Calculated properties

BaCr<sub>2</sub>SnS<sub>5</sub> (#2) / DFT-r2SCAN / volume per atom: 23.6 Å³/atom